compound; symmetry; functional; remark; formation energy referenced to the Fm-3m phases of Li2O and Li2S [meV/atom]
Li8SO3; Pm-3m, cubic; rSCAN; doubtful: it includes the strain energy of another functional's geometry; 117.5